DFT results

LaLi₂Au₃ (space group #123); SevenNet-l3i5 (machine-learned potential); formation energy per atom -0.6 eV/atom
C₂₈H₂₀N₂O₂S₂ (space group #14), at p = 1 GPa; HSE06+D3(BJ); calculated bandgap 1.7 eV
Li3TaNb2Co3Al3 (space group Cc); SevenNet-0 (machine-learned potential); polycrystalline shear wave velocity 2.042 km/s; Debye temperature derived from elastic moduli 288.3 K
C₁₀H₁₄O₄Pt (space group #2), at p = 6 GPa; DD-RSH-CAM; calculated bandgap 4.7 eV